tetragonal Ba2SrIn [P4mm], C(i)^×, 32 atoms/cell by DFT-r2SCAN -> density of states within about 0.4 eV of the Fermi level 1.038 states/eV per atom
orthorhombic Hf4Zr3Ti [Pmn21] by DFT-HSE06 -> density of states within about 0.4 eV of the Fermi level 0.660 states/eV per atom
trigonal Hf2Zr2NbS10 [P3m1], V(S)^× (site 8 of 10), 45 atoms/cell by HSE06+D3(BJ) -> density of states within about 0.4 eV of the Fermi level 0.299 states/eV per atom
orthorhombic Y2Pt4NiGa3 [C222], Si(Ga) (8-fold site), 1-in-9 replacement by DFT-HSE06 -> density of states within about 0.4 eV of the Fermi level 0.400 states/eV per atom
orthorhombic RuAg2Zn5 [Fmmm], V(Ag)^×, 32 atoms/cell by DFT-HSE06 -> density of states within about 0.4 eV of the Fermi level 0.259 states/eV per atom
monoclinic W2VSnS8 [Cm], Cr(W) (site 1 of 2), 1-in-4 replacement by DFT (LDA) -> density of states within about 0.4 eV of the Fermi level 0.473 states/eV per atom, net spin moment of the cell 0.006 μB, largest spin moment on one atom 1.108 μB
tetragonal WNi12Zn3 [P4/mmm], Co(Ni) (site 4 of 5), doped with 8.33% cobalt by v2-sregTM -> density of states within about 0.4 eV of the Fermi level 0.829 states/eV per atom, spin polarisation near the Fermi level -38.93 %, net spin moment of the cell 3.691 μB, largest spin moment on one atom 0.760 μB
trigonal Ta5VCN5 [P3m1], Sn(V), 1-in-4 replacement by DFT-r2SCAN -> density of states within about 0.4 eV of the Fermi level 0.327 states/eV per atom
UCo4B [P6/mmm], S substituting for B, 25% S by DFT-PBEsol (remark: doubtful) -> density of states within about 0.4 eV of the Fermi level 1.303 states/eV per atom, spin polarisation near the Fermi level -37.04 %, net spin moment of the cell 2.266 μB, largest spin moment on one atom 1.146 μB
trigonal HfTa2Nb3C6 [P3m1], N(C) (site 5 of 6), 1-in-24 replacement by BEEF-vdW -> density of states within about 0.4 eV of the Fermi level 0.312 states/eV per atom
orthorhombic Pd5Si [Cmcm], V(Pd)^× (next to 11 Pd and 1 Si), 36 atoms/cell by DFT-r2SCAN -> density of states within about 0.4 eV of the Fermi level 0.672 states/eV per atom
LaY2In9 [P4/mmm], Ta substituting for Y, 1 in 4 by SCAN+rVV10 -> density of states within about 0.4 eV of the Fermi level 0.428 states/eV per atom